Computed values

Formula	Case	Functional	Remark	Result
monolayer SnS in the SnS-type structure	zigzag-direction strain of +4%, laterally clamped, geometry optimization from a polar state	HSE06 on r2SCAN+rVV10 geometries	not checked against measurements	calculated energy band gap 2.30 eV
gas-phase oxidative addition of H2 to RuCl4 to form RuH2Cl4	-	PBE0-D3(BJ)//ωB97X-D3(BJ)	the same calculation in ωB97M-V missed its lab check on transition metals' reaction enthalpies; a ground state's spin is unsure; a structure keeps a stray imaginary mode; spin-contaminated; a species has a lower, rearranged form; the bond is only partly broken in the product	ΔHr(T = 298 K) 77.1 kJ/mol